Computed values

1. Sc2Zn in I4/mmm, #139: vdW-DF3-opt2 (remark: doubtful: it includes the strain energy of another functional's geometry) energy of formation -0.23 eV/atom
2. HfCuSn in P63mc, #186: PET-OMat-S (machine-learned potential) energy of formation -0.26 eV/atom
3. SnGe2SiSe8 in P-4, #81: HSE06 energy of formation -0.38 eV/atom
4. Ti2Nb3Ru5 in P4/mmm: LDA (remark: doubtful: it includes the strain energy of another functional's geometry) energy of formation -0.40 eV/atom
5. Zr4CrCN4 in Imm2, #44: MACE-MPA-0 (machine-learned potential) energy of formation -1.32 eV/atom
6. Hf4Ru8SnGe3 in Pm-3m: PBEsol energy of formation -0.65 eV/atom
7. CrPt6Sn in P4/mmm, #123: PET-OMat-S (machine-learned potential) energy of formation -0.30 eV/atom
8. BaVSSe2 in Amm2, #38, spins ferromagnetic: vdW-DF-cx (remark: doubtful: it includes the strain energy of another functional's geometry) energy of formation -1.48 eV/atom
9. Pd3Al in Pm-3m, #221: HSE06 (remark: doubtful: it includes the strain energy of another functional's geometry) energy of formation -0.75 eV/atom
10. CaSn3Zn2O6 in Cmm2: vdW-DF-cx (remark: doubtful: it includes the strain energy of another functional's geometry) energy of formation -1.49 eV/atom
11. TiIr2B4 in Immm, #71: MACE-MPA-0 (machine-learned potential) (remark: doubtful: it relaxed to a cell whose proportions differ from the given one's by over 8%) energy of formation -0.44 eV/atom
12. MgNbPt2 in P4/mmm, #123: LDA (remark: doubtful: it includes the strain energy of another functional's geometry) energy of formation -0.77 eV/atom
13. Ga2AlPSe3 in Cm, #8: MACE-MPA-0 (machine-learned potential) energy of formation -0.63 eV/atom
14. Mo2Re2SSe7 in Cm, #8: r2SCAN+D3(BJ) energy of formation -0.52 eV/atom
15. TiAgGa in P63/mmc, #194: MACE-MPA-0 (machine-learned potential) energy of formation -0.18 eV/atom
16. Sm2BiO2 in I4/mmm, #139: MACE-MPA-0 (machine-learned potential) energy of formation -2.73 eV/atom